Computed values

| Formula | Symmetry | System | measured | Functional | Result |
|---|---|---|---|---|---|
| Ni3Sn | P63/mmc, hexagonal | Pb_Sn, 1 in 6 | - | revTPSS | near-Fermi-level density of states (DOS, window half-width ≈ 0.4 eV) 0.750 states/eV per atom |
| SnGe | P3m1 | Sb substituting for Ge (site 1 of 3), 1 in 12 | - | GGA-PBEsol | near-Fermi-level density of states (DOS, window half-width ≈ 0.4 eV) 0.195 states/eV per atom |
| CoNi3Si8 | Pm-3m, cubic | Ni_i^{0}, 24-atom cell | - | GGA-PBE | near-Fermi-level density of states (DOS, window half-width ≈ 0.4 eV) 0.235 states/eV per atom |
| NiAs-type VP | P63/mmc, hexagonal | - | - | GGA-PBE | near-Fermi-level density of states (DOS, window half-width ≈ 0.4 eV) 0.621 states/eV per atom |
| RuRhAl2 | P4/mmm, tetragonal | Cu_Rh, 1 in 8 | - | GGA-PBEsol | near-Fermi-level density of states (DOS, window half-width ≈ 0.4 eV) 0.325 states/eV per atom |
| V5B2Si | I4/mcm, tetragonal | - | - | vdW-DF2 | near-Fermi-level density of states (DOS, window half-width ≈ 0.4 eV) 0.494 states/eV per atom |
| NiFe | R-3m, rhombohedral | - | Fe0.5Ni0.5 (alloy, Fm-3m): ordered moment 2.54 μB (single crystal, for Fe, 300 K, disordered, neutron scattering) | GGA-PBE | near-Fermi-level density of states (DOS, window half-width ≈ 0.4 eV) 1.017 states/eV per atom; DOS spin polarization near E_F -57.44 %; max. atomic spin moment m_s 2.608 μB |
| Co3Ni2Si10 | R-3m, rhombohedral | - | - | GGA-PBEsol | near-Fermi-level density of states (DOS, window half-width ≈ 0.4 eV) 0.234 states/eV per atom |